low quartz (O₂Si), Hf replacing Si complexed with Sn replacing Si, charge -1, spin 1/2, about C1 symmetry, nucleus: Sn with 4 O at 1.99 to 2.06 Å, part of the defect and with the most spin / PBEsol on HSE06 geometries (remark: a lower, rearranged state exists; the isotropic part lacks core polarization) / isotropic ¹¹⁹Sn hyperfine coupling a: -13548 MHz / axial ¹¹⁹Sn hyperfine coupling b (A∥ = a + 2b): -183 MHz
cassiterite (O₂Sn), Al replacing Sn complexed with Sb replacing Sn, charge +1, spin 1/2, about C1 symmetry, nucleus: Sn with 6 O at 2.06 to 2.10 Å, 4.85 Å from the atom with the most spin / DD-PBE0 on HSE06 geometries (remark: the isotropic part lacks core polarization) / isotropic ¹¹⁹Sn hyperfine coupling a: 14.0 MHz / axial ¹¹⁹Sn hyperfine coupling b (A∥ = a + 2b): -0.72 MHz
β-Ga₂O₃, Li replacing Ga complexed with Sn replacing Ga, charge 0, spin 1/2, on the Ga site with 6 O at a mean 2.00 Å and the Ga site with 6 O at a mean 2.00 Å, about C1 symmetry, nucleus: Sn with 6 O at 1.96 to 2.14 Å, part of the defect, 4.79 Å from the atom with the most spin / HSE06 (remark: the isotropic part lacks core polarization) / isotropic ¹¹⁹Sn hyperfine coupling a: 1.86 MHz / axial ¹¹⁹Sn hyperfine coupling b (A∥ = a + 2b): -0.24 MHz